Simulation summary

Task: estimate the PET-OMat-S (machine-learned potential) result for ThCr2Si2-type BaPd2As2 [I4/mmm] (remark: without LO-TO splitting).
Answer: highest optical phonon frequency at Γ 164 1/cm